Simulation summary

formula & symmetry & system & theory & specific surface energy [J/m²] \\
\hline
As₂In₂Mg (11-20) & No. 194 & slab thickness = 8.1 Å & DFT (r2SCAN) & 0.61 \\
Nb₂S (100) & No. 129 & slab thickness = 6.7 Å & DFT (r2SCAN) & 2.03 \\
NbPRu (010) & No. 62 & slab thickness = 3.7 Å & DFT (r2SCAN) & 2.44 \\
Cs₂SiZn (010) & No. 63 & slab thickness = 7.8 Å & PET-MAD-S 1.6 (machine-learned potential) & 0.26 \\